Calculated properties

At the PBEsol level, the (110) surface of NbVMn2 (P4/mmm) (4.1 Å film) (remark: doubtful) shows a net magnetization of 0.35 μB per atom. At the PBEsol level, Al_Zn in Zn₂AgLa (Fm3̄m) (1 in 16) shows an energy of substitution of -0.02 eV. At the AM05 level, Sc7Ga5Ge6O30 (P1) (remark: doubtful) shows a hole effective mass m_h* harmonically averaged over directions of 3.163 m0. According to r²SCAN+rVV10, CuSr₂O₃ (Immm) has a DOS within ~0.4 eV of E_F of 0.126 states/eV per atom. At the LDA level, RhSb3Se4S4 (C2/m) shows a DOS within ~0.4 eV of E_F of 0.397 states/eV per atom. At the PBEsol level, the (110) AlMo₂Ti surface (F4̄3m) (11.0 Å film) shows a γ_surf of 2.26 J m-2. At the HSE06 level, Ga substituting for Zn in ZnSnSi2O7 (C2/c) (1 in 4) shows a lattice constant a of 6.540 angstrom, a b lattice parameter of 8.358 angstrom, a c lattice constant of 9.368 angstrom, a mean dopant-site bond length (CN = 6) of 1.998 angstrom and a relative change in volume per atom of 0.398 %. According to LDA, V_Ga⁰ in GaIn₃La₃ (P1̄) (28-atom cell, from the pure elements) (remark: doubtful: it includes the strain energy of another functional's geometry) has an energy of formation of 2.13 eV. According to DD-RSH-CAM, V_Cs⁰ (14-fold site) in PtCs₂P₂ (Cmcm) (30-atom cell) has a computed widest DOS gap near the Fermi level E_F of 1.493 eV, a total magnetic moment per cell of 1 μ_B and a largest on-site spin moment of 0.230 μ_B. At the AM05 level, As_P (site 3 of 3) in Al₂InP₃ (Cc) (1 in 24) (remark: doubtful: it includes the strain energy of another functional's geometry) shows an energy of substitution of 0.21 eV. According to r2SCAN, the (001) Sn₆Ru₄Ce surface (I4̄2m) (14.6 Å film) has a work function φ of 4.74 eV. At the HSE06 level, the (100) surface of Ti2TaNi2Al5 (P4/mbm) (4.3 Å film) (remark: doubtful: it includes the strain energy of another functional's geometry) shows a γ_surf of 1.85 J m-2. According to HSE06, the (101̄0) HfN surface (P6₃/mmc) (13.5 Å film) has a DOS within ~0.2 eV of E_F of 0.258 states/eV per atom. According to rev-vdW-DF2, Ag_Cu in Al₅Cu (P3̄m1) (1 in 4) (remark: doubtful: it includes the strain energy of another functional's geometry) has an energy of substitution of 0.23 eV. At the r2SCAN level, the (001) Pb₂O₃ surface (P2₁/c) (3.6 Å film) shows a mean distance to the closest neighbouring atom of 2.075 angstrom, a separation of the film's two opposite outermost atomic planes of 2.186 angstrom and a shortest interatomic distance of 2.021 angstrom. According to TM, W₂Cr₅V (C2) (remark: doubtful: it includes the strain energy of another functional's geometry) has a V₃W–Cr₃W mixing energy (Immm endmembers as reference) of -37.17 meV atom⁻¹.